Simulation summary

| Compound | Space group | Case | Method | Remark | Result | experiment |
|---|---|---|---|---|---|---|
| α-cristobalite O2Si | - | (001)-oriented surface, film thickness 8.8 Å | HSE06@PBE | - | ionization energy 9.5 eV | O2Si (amorphous): ionisation energy 9.4 eV |
| AlN | - | (110) film, about 11 Å thick | DFT-r2SCAN | - | electron affinity 2.7 eV | - |
| L10 AgAu | P4/mmm | - | PW91 | - | density of states within about 0.4 eV of the Fermi level 0.278 states/eV per atom | - |
| AlInSn2Sr2 | P6_3mc | - | WC | doubtful: it includes the strain energy of another functional's geometry | formation energy -0.5 eV/atom | - |
| ε-FeSi-type NiSi | - | Ir atom occupying a Ni lattice site (IrNi), 1 of 16 replaced | PET-OMat-S (machine-learned potential) | - | substitution energy -0.3 eV | - |
| CoNiSi4 | R-3m | (11-20)-oriented surface, film thickness 5.7 Å | PET-OMat-S (machine-learned potential) | - | surface energy 1.5 J/m2 | - |
| Cd2MgTe3 | Imm2 | (010)-oriented surface, film thickness 20.6 Å | r2SCAN+rVV10 | - | ionization energy 5.8 eV | - |
| CdFNZn | P3m1 | (11-20)-oriented surface, film thickness 6.8 Å | DFT-PBEsol | - | mean distance to the nearest neighbour 2.028 Å; distance between the film's outermost nuclei 5.449 Å; shortest distance between two atoms 1.878 Å | - |
| CN4Nb5 | I4/m | - | DFT-PBEsol | - | formation energy -1.1 eV/atom | - |
| TiOBr | Pmmn | Te substituting for Br, 12.5% Te | LAK | - | density of states within about 0.4 eV of the Fermi level 0.531 states/eV per atom | - |
| Al4La3O12Y | Im-3m | - | DFT-PBEsol | doubtful: it includes the strain energy of another functional's geometry | energy of mixing from LaAlO3 and YAlO3 in the Pm-3m structure 3.286 meV/atom | - |
| As3H5O10 | P-1 | - | rev-vdW-DF2 | doubtful | hole mass (harmonic mean over directions) 5.198 m_e | - |
| STe2Zn3 | C222 | - | PET-MAD-S 1.6 (machine-learned potential) | - | shear modulus (Hill average) 25.73 GPa; Young's modulus (Hill average) 66.63 GPa; highest zone-centre vibration of the computed cell 279.0 cm⁻¹ | - |
| Mg2ZnO3 | P2/m | Au substituting for Zn, 1 in 8 | AM05 | - | net spin moment of the cell 1 μB; largest spin moment on one atom 0.435 μB | - |
| ordered AlP0.4As0.6 | R3m | (11-20)-oriented surface, film thickness 8.0 Å | DFT-PBE | - | ionization energy 5.5 eV | - |
| NiSi2Ti | P4/mmm | - | DFT-PBEsol | - | formation energy -0.6 eV/atom | - |
| zinc-blende CdTe | - | neutral Cd vacancy (VCd), 32-atom cell, Cd-rich growth conditions | DFT (LDA) | doubtful | formation energy 2.4 eV | - |
| Cd2CuMg2O6Zn | Cm | - | DFT-PBEsol | - | formation energy -1.5 eV/atom | - |
| rhombohedral BiI3 | - | atomically thin sheet, 3-layer slab | PBE+D3(BJ) | - | cleavage energy 0.2 J/m2 | - |
| CLaLi3Se | P3m1 | (11-20)-oriented surface, film thickness 4.0 Å | DFT-PBE | - | mean distance to the nearest neighbour 2.270 Å; distance between the film's outermost nuclei 2.241 Å; shortest distance between two atoms 2.150 Å | - |
| AlPS4 | I-4 | (100)-oriented surface, film thickness 11.1 Å | DFT-r2SCAN | - | computed smallest direct gap 2.415 eV | - |
| OSTh | P4/nmm | (100)-oriented surface, film thickness 3.9 Å | DFT-HSE06 | - | electron affinity 2.7 eV | - |
| In2O3 | C2/m | (100) surface, 12.9 Å film | r2SCAN+D3(BJ) | - | ionization energy 6.8 eV | In2O3 (Ia-3): ionisation energy 8.15 eV |
| Hf2S3Se5Zr2 | P3m1 | Cl atom occupying a Se lattice site (ClSe) (site 5 of 5), x_Cl = 6.67% | PBE+D3(BJ) | - | lattice constant a 3.671 Å; lattice constant c 23.83 Å; mean distance from the doped site to its 3 nearest neighbours 2.689 Å; change in volume per atom -0.530 % | - |
| RuGe | Pm-3m | neutral Ge-on-Ru antisite, 32-atom cell, Ru-rich | DFT-PBEsol | doubtful | formation energy 3.6 eV | - |
| Al3P2As | Pmn21 | (100) surface, 5.9 Å film | PET-OMAD-S (machine-learned potential) | - | surface energy 1.0 J/m2 | - |
| Ca2HfRuO6 | I4/m | - | DFT-PBEsol | - | computed band gap 0.0 eV | - |
| AsNiRh | P4/nmm | (100)-oriented surface, film thickness 3.6 Å | DFT-r2SCAN | - | density of states within about 0.2 eV of the Fermi level 0.730 states/eV per atom | - |
| alpha-Cl3Mo | - | - | r2SCAN+rVV10 | - | largest spin moment on one atom 1.524 μB | - |
| Hf3ZrO8 | Pmm2 | neutral O vacancy (site 5 of 6), 24-atom cell, from the pure elements | rSCAN | doubtful: it includes the strain energy of another functional's geometry | formation energy 6.5 eV | - |
| CSZr2 MAX phase | - | - | DFT-PBE | - | density of states within about 0.4 eV of the Fermi level 0.230 states/eV per atom | - |
| S2W | - | Sb atom occupying a S lattice site (SbS) in a sheet, -2% in-plane biaxial strain, 1 in 24 substituted | DFT-PBE | - | substitution energy 2.7 eV | - |